First-principles data

[DFT-HSE06] W2Mo2Ir3Pt (space group Pmm2, No. 25), neutral Pt-on-Mo antisite defect, 32 atoms per supercell: density of states within about 0.4 eV of the Fermi level = 0.419 states/eV per atom